[r2SCAN] hexagonal gallium(III) nitride, substitutional sulfur impurity at the nitrogen site next to a substitutional fluorine impurity at the nitrogen site, total magnetic moment 1 μB for q = +2 and 0 μB for q = +1 (remark: one charge is never the lowest (negative U); the pair isn't bound at some charges; this method missed its lab check): trap level Et − Ev (2+/1+) = 1.03 eV, trap depth Ec − Et (2+/1+) = 1.34 eV
[PBEsol on r2SCAN geometries] an extra Zn atom in amorphous Y2O3, mean over cells' lowest sites (remark: not checked against measurements; a learned potential made the glass): trap level Et − Ev (2+/0) = 2.49 eV
[HISS] monoclinic hafnia (space group P2_1/c, no. 14), oxygen vacancy next to a substitutional carbon impurity at the oxygen site, O sites: CN = 4 to Hf, d_avg = 2.20 Å, and CN = 4 to Hf, d_avg = 2.20 Å, M = 1 μB (q = -1), 0 μB (q = -2), metastable at q = -1 (remark: this method missed its lab check): trap level Et − Ev (1-/2-) = 5.05 eV, trap depth Ec − Et (1-/2-) = 1.52 eV
[r2SCAN] 4H-silicon carbide (space group P6_3mc, no. 186), substitutional nitrogen impurity at the carbon site next to a substitutional magnesium impurity at the silicon site, ground-state structure at each charge state q (remark: not checked against measurements): trap level Et − Ev (0/1-) = 0.51 eV, rate of change with pressure of ET − EV for the (0/-1) level = 1 meV/GPa, pressure coefficient of the depth of the (0/-1) charge transition level below the conduction band edge = 1 meV/GPa
[HSE06] calcium fluoride (space group Fm-3m, no. 225), fluorine vacancy next to a substitutional lanthanum impurity at the calcium site, ground-state structure at each charge state q (remark: not checked against measurements): trap level Et − Ev (0/1-) = 8.87 eV, rate of change with pressure of ET − EV for the (0/-1) level = 37 meV/GPa, pressure coefficient of the depth of the (0/-1) charge transition level below the conduction band edge = 39 meV/GPa
[HSE06] ordered Hf0.5Zr0.5O2 (space group Pc, no. 7), hydrogen interstitial defect next to a substitutional tungsten impurity at the hafnium site, total magnetic moment 1 μB for q = 0 and 2 μB for q = -1, metastable configuration at q = 0: trap level Et − Ev (0/1-) = 3.93 eV, trap depth Ec − Et (0/1-) = 1.69 eV
[dielectric-dependent range-separated hybrid r2SCAN] Sn_W–H_ad complex in free-standing monolayer 2H-WS2 (remark: the same atoms are lower as another defect; such values missed their lab check): trap level Et − Ev (1+/0) = 0.67 eV, trap depth Ec − Et (1+/0) = 2.26 eV, ε(+1/0) vs. vacuum = -5.77 eV, trap level Et − Ev (0/1-) = 1.51 eV, trap depth Ec − Et (0/1-) = 1.42 eV, ε(0/-1) vs. vacuum = -4.92 eV
[r2SCAN] an extra Ni atom in amorphous Al2SiO5, mean over cells' lowest sites (remark: not checked against measurements; a learned potential made the glass): trap level Et − Ev (2+/1+) = 1.98 eV, trap level Et − Ev (1+/0) = 3.16 eV, trap level Et − Ev (0/1-) = 3.49 eV
[HSE06 + a hydrogenic model with r2SCAN's band mass] ordered Mg0.75Cd0.25Te (space group P-43m, no. 215), substitutional erbium impurity at the cadmium site, ordered alloy (remark: spin-orbit coupling matters here, and is left out; the host's gap may be too narrow; this method missed its lab check; 4f levels left out): trap level Et − Ev (1+/0) = 2.71 eV, trap depth Ec − Et (1+/0) = 0.04 eV
[HISS] wurtzite aluminum nitride (space group P6_3mc, no. 186), substitutional rhenium impurity at the aluminum site, total magnetic moment 1 μB for q = +3 and 2 μB for q = +2 (remark: this method missed its lab check): trap level Et − Ev (3+/2+) = 0.82 eV, trap depth Ec − Et (3+/2+) = 5.80 eV
[HSE06] ordered Ga0.75Al0.25P (space group P-43m, no. 215), substitutional palladium impurity at the gallium site, ordered alloy (remark: less sure for a partly filled d or f shell): trap level Et − Ev (1+/0) = 0.36 eV, trap depth Ec − Et (1+/0) = 1.92 eV, trap level Et − Ev (0/1-) = 1.00 eV, trap depth Ec − Et (0/1-) = 1.29 eV, trap level Et − Ev (1-/2-) = 1.37 eV, trap depth Ec − Et (1-/2-) = 0.91 eV
[DD-RSH-CAM] cubic cadmium telluride, substitutional hafnium impurity at the cadmium site (remark: spin-orbit coupling matters here, and is left out; less sure for a partly filled d or f shell): trap level Et − Ev (2+/1+) = 1.33 eV, trap depth Ec − Et (2+/1+) = 0.63 eV, trap level Et − Ev (1+/0) = 1.92 eV, trap depth Ec − Et (1+/0) = 0.04 eV